Calculated properties

According to HSE06@PBE, orthorhombic magnesium silicon nitride(010) surface (16.2 Å film) has an electron affinity χ of 2.1 eV.
According to GGA-PBEsol, Sc2TiSiO7(010) surface [Cm] (13.0 Å film) has an electron affinity χ of 2.5 eV.
According to r²SCAN, SnSiO4(100) surface [P-421m] (9.1 Å film) has an electron affinity χ of 5.0 eV.
At the PBE+D3(BJ) level, a neutral Ge vacancy in a sheet of germanium(IV) sulfide (GeS2) (36-atom cell) shows an electron affinity χ of 5.3 eV.
According to GGA-PBE, tetragonal scheelite bismuth orthovanadate(001) surface (11.8 Å film) has an electron affinity χ of 5.0 eV.
At the DFT-LDA level, the (101) surface of TlSe-type TlInTe2 [I4/mcm] (5.4 Å film) shows an electron affinity χ of 4.2 eV.
According to HSE, a two-dimensional structure of Bi2TeSe2 [C2/m] (1 layer) has an electron affinity χ of 4.6 eV.
According to GGA-PBE, In3AlP4(010) surface [Cm] (10.3 Å film) has an electron affinity χ of 4.2 eV.
Experiment gives SiO2 (phase not stated) an electron affinity of 0.9 eV. At the HSE06@PBE level, the (010) surface plane of silicon dioxide (SiO2) [Pna21] (10.6 Å film) shows an electron affinity χ of 3.7 eV.
In the lab, ZnSe (F-43m) shows an electron affinity of 4.09 eV (300 K). According to DFT-LDA, wurtzite zinc(II) selenide(10-10) surface [P63mc] (7.0 Å film) has an electron affinity χ of 4.2 eV.
According to GGA-PBE, CuPt-type InAlP2(11-20) surface (8.0 Å film) has an electron affinity χ of 4.1 eV.
Measurements on BaS (cubic, Fm-3m) find an electron affinity of 0.84 eV (800 K). At the r²SCAN level, the (110) surface of rock-salt BaS [Fm-3m] (6.8 Å film) shows an electron affinity χ of 2.1 eV.
Experimentally, In2O3 (Ia-3) has an electron affinity of 4.5 eV. According to GGA-PBEsol, rh-indium sesquioxide(10-11) surface (4.6 Å film) has an electron affinity χ of 5.0 eV.
At the r²SCAN level, a two-dimensional structure of ZrSnS2Se2 shows an electron affinity χ of 6.1 eV.
According to optB88-vdW, a two-dimensional structure of WSSe [P-3m1] (2 layers) has an electron affinity χ of 3.7 eV.
As measured, SnS2 (P-3m1) has an electron affinity of 4.16 eV (single crystal, 300 K, slight surface contamination, possible band bending, XPS and IPES). At the PBE0@PBE level, a two-dimensional structure of 4H-tin(IV) sulfide (4 layers) (remark: doubtful) shows an electron affinity χ of 4.8 eV.
At the PBE+D3(BJ) level, a two-dimensional structure of Sb4S3Te3 [C2/m] (2 layers) shows an electron affinity χ of 4.6 eV.
According to PBE+rVV10L, the (001) surface plane of silicon (Si) [Ia-3] (6.7 Å film, hydrogen-capped) has an electron affinity χ of 3.6 eV.
When SnO (P4/nmm) is measured, the electron affinity is 3.8 eV (printed film about 4 nm thick, UPS). At the r2SCAN+rVV10 level, a two-dimensional structure of α-stannous oxide (2 layers) shows an electron affinity χ of 3.6 eV.
According to PBE0+D3(BJ)-ATM, a sheet of GaS [R-3m] (3 layers) has an electron affinity χ of 3.3 eV.
According to GGA-PBE, the (010) surface of PbSiGe2 [Cm] (4.2 Å film) has an electron affinity χ of 4.2 eV.
According to DFT-LDA, a two-dimensional structure of Sb2SSeTe [R3m] (3 layers) (remark: doubtful) has an electron affinity χ of 4.7 eV.
According to PBE0@PBE, a (110)-oriented slab of gallium antimonide (GaSb) (about 11 Å thick, with As for the outermost Sb) has an electron affinity χ of 3.8 eV.
At the GGA-PBE level, a (010)-oriented slab of InAlN2 (about 12 Å thick (on the ordered crystal's own axes), with Y for the outermost In) shows an electron affinity χ of 2.1 eV.